First-principles data

r²SCAN0 run on Tl2Cs2Br3Cl3 [Fmm2], +1.6% uniaxial strain parallel to [010] finished: calculated band gap = 2.23 eV
PBEsol run on Sn6Co6Mg [P6/mmm] finished: calculated band gap = 0.00 eV
LDA run on PtSiCSn [P3m1], +1.5% biaxial strain in (0001), no Poisson relaxation finished: calculated band gap = 0.00 eV
GW (G0W0@PBE) run on AlGaIn2N4 [P3m1] finished: calculated band gap = 0.95 eV